Computed values

## Mo2S3Se (space group R3m), neutral selenium vacancy (V_Se) (site 1 of 2), 36-atom supercell, referenced to the pure elements
HSE06+D3(BJ) results
remark: doubtful: it includes the strain energy of another functional's geometry
defect formation energy: 3.3 eV

## Na3Ba3PBi2 (space group P31m), neutral Ba vacancy, 27-atom cell, from the pure elements
HSE06 results
remark: doubtful: it includes the strain energy of another functional's geometry
defect formation energy: 4.0 eV

## HgGa2Se2Te2 (space group C2), neutral selenium vacancy (V_Se), 35-atom supercell, referenced to the pure elements
LDA results
remark: doubtful: it includes the strain energy of another functional's geometry
defect formation energy: 2.4 eV

## Y5Hf3N8 (yttrium hafnium nitride) (space group R-3m), neutral yttrium vacancy (V_Y) (site 1 of 3), 32-atom supercell, referenced to the pure elements
TM results
remark: doubtful: it includes the strain energy of another functional's geometry
defect formation energy: 5.2 eV

## PaP2 (protactinium phosphide) (space group P4/nmm), neutral protactinium vacancy (V_Pa), 24-atom cell, P-rich growth conditions
HSE06 results
remark: doubtful: it includes the strain energy of another functional's geometry
defect formation energy: 2.2 eV

## Hf2CoNiSi2 (hafnium cobalt nickel silicide) (space group R3m), neutral cobalt vacancy (V_Co), 24-atom supercell, referenced to the pure elements
r²SCAN+rVV10 results
remark: doubtful: it includes the strain energy of another functional's geometry
defect formation energy: 0.4 eV

## MnPt14Pd intermetallic (space group P4/mmm), neutral antisite palladium on the platinum sublattice (Pd_Pt) (site 2 of 5), 32-atom supercell, referenced to the pure elements
BEEF-vdW results
remark: doubtful: it includes the strain energy of another functional's geometry
defect formation energy: -0.2 eV

## Ti4N3 (titanium nitride) (space group Cmmm), neutral titanium self-interstitial (Ti_i), 28-atom cell, N-rich growth conditions
PBEsol results
defect formation energy: 10.1 eV

## MgZn2S2Se (space group P3m1), neutral zinc vacancy (V_Zn) (site 2 of 4), 48-atom supercell, referenced to the pure elements
r²SCAN+D3(BJ) results
defect formation energy: 4.5 eV

## Cd5ZnSe6 (cadmium zinc selenide) (space group P3m1), neutral selenium self-interstitial (Se_i), 36-atom supercell, referenced to the pure elements
LDA results
remark: doubtful: it includes the strain energy of another functional's geometry
defect formation energy: 0.5 eV

## Au3Ag2In3 intermetallic (space group C2/m), neutral silver self-interstitial (Ag_i), 24-atom supercell, referenced to the pure elements
SevenNet-0 (machine-learned potential) results
remark: doubtful: the cell, or its vacuum, may be too small for this result
defect formation energy: 0.6 eV

## K3Au3As2 (space group R-3m), neutral K vacancy (14-fold site), 32-atom cell, from the pure elements
SevenNet-l3i5 (machine-learned potential) results
defect formation energy: 0.9 eV